formula	space group	case	functional	result
ThRh3As2	C2/m, monoclinic	-	r2SCAN	ρ_calc 11.03 g/cm³; energy relative to competing phases -22 meV per atom; cohesive energy of the solid 5.62 eV per atom; total DOS at the Fermi energy 0.52 per eV per atom
Ba3Y(BO3)3	R-3	-	r2SCAN	ρ_calc 4.88 g/cm³; energy relative to competing phases 6 meV per atom; cohesive energy of the solid 6.56 eV per atom
Tb3NiSi2	Pnma	-	r2SCAN	ρ_calc 7.46 g/cm³; energy relative to competing phases -32 meV per atom; total DOS at the Fermi energy 0.39 per eV per atom
ScNi	Pm-3m, cubic	no spin	r2SCAN	ρ_calc 5.53 g/cm³; cohesive energy of the solid 4.81 eV per atom; total DOS at the Fermi energy 0.654 per eV per atom
Ti6SnBi	Pm-3	-	r2SCAN	ρ_calc 6.89 g/cm³; energy relative to competing phases 2 meV per atom; cohesive energy of the solid 4.47 eV per atom; total DOS at the Fermi energy 0.97 per eV per atom
Pd3AuGa4	R3, rhombohedral	-	r2SCAN	ρ_calc 10.83 g/cm³; energy relative to competing phases 17 meV per atom; cohesive energy of the solid 3.90 eV per atom; total DOS at the Fermi energy 0.17 per eV per atom
Heusler Ru2FeSn	-	-	r2SCAN	ρ_calc 10.57 g/cm³; energy relative to competing phases -38 meV per atom; cohesive energy of the solid 5.21 eV per atom; total DOS at the Fermi energy 0.47 per eV per atom
CaHf2P3	P63/mmc, hexagonal	-	r2SCAN	ρ_calc 6.77 g/cm³; energy relative to competing phases 24 meV per atom; cohesive energy of the solid 5.59 eV per atom; total DOS at the Fermi energy 0.34 per eV per atom